Crystal  System  Functional  Remark  Deformation energy vs. the unstressed lattice [meV per formula unit]  Mean of the two in-plane principal stresses (tension taken as positive) [GPa]
RP-type layered perovskite Ba₄Zr₃O₁₀  (001) film, +2% equibiaxial in-plane strain, Cmce phase  LDA  not checked against measurements; its symmetry isn't settled  192.0  5.7
perovskite-type LaLuO₃  P21/c phase, (111) film, biaxial strain of -2%  LDA  not checked against measurements  37.1  -4.8
perovskite-type GdScO₃  -2% biaxial strain in the (110) film plane, Pnma symmetry  PBEsol  not checked against measurements  15.5  -2.0
Ruddlesden-Popper Ba4Hf3O10  (001) film at -2% biaxial strain, space group Cmce  PBEsol  not checked against measurements  203.1  -6.1
perovskite-type PbTiO₃  monoclinic Cm-phase film, (111) orientation, biaxial strain of 0%  PBEsol  not checked against measurements  35.4  2.7